compound, symmetry, case, method, result
CsIF6, R-3, "(11-20) surface, 4.1 Å film", HISS, computed band gap 5.58 eV
Zr3Se, I-4, "(1 1 0) slab, 7.8 Å thick film", PBEsol, computed band gap 0.00 eV
MnCuGa, -, "(11-20)-cut slab, around 8 angstroms thick, outermost copper swapped out for lithium", HSE06, magnetic moment 1.30 μB per atom
Ta6RhPt5, Immm, -, HISS, density of states within about 0.4 eV of the Fermi level 0.386 states/eV per atom
rocksalt gallium mononitride, Fm-3m, "beryllium dopant on a gallium site, 1/27 substitution", r2SCAN, lattice constant a 4.215 Å; change in volume per atom -0.101 %
InGa6P7, P1, "neutral phosphorus vacancy (site 3 of 4), relative to the pure elements, supercell of 28 atoms", r²SCAN+D4, formation energy 4.03 eV
Hf2CoSb, P2_1/m, -, r2SCAN, density of states within about 0.4 eV of the Fermi level 0.587 states/eV per atom
NbW3S5Te3, P3m1, "nitrogen dopant on a sulfur site (site 3 of 5), 1/15 substitution", vdW-DF2, substitution energy 1.74 eV